[PBEsol on HSE06 geometries] wurtzite GaN, strontium at the gallium position (Sr(Ga)), charge +1, spin 1, about Cs symmetry, nucleus: Sr with 5 N at 2.30 to 3.00 Å, part of the defect, 2.34 Å from the atom with the most spin (remark: rough, as it's sensitive to the k-mesh; the isotropic part lacks core polarization): isotropic hyperfine interaction constant A_iso for ⁸⁷Sr = 13.2 MHz, dipolar hyperfine coupling constant T of ⁸⁷Sr (A∥ = a_iso + 2T) = -4.80 MHz
[r2SCAN on HSE06 geometries] monoclinic O2Zr [No. 14], complex of a vacancy on the oxygen sublattice and strontium at the zirconium position (V(O)–Sr(Zr)), charge +1, spin 1/2, on the O site with 3 Zr at a mean 2.09 Å, about C1 symmetry, nucleus: Sr with 7 O at 2.29 to 3.01 Å, part of the defect, 4.24 Å from the atom with the most spin (remark: this charge is never the stable one; the isotropic part lacks core polarization): isotropic hyperfine interaction constant A_iso for ⁸⁷Sr = -4.69 MHz, dipolar hyperfine coupling constant T of ⁸⁷Sr (A∥ = a_iso + 2T) = -1.96 MHz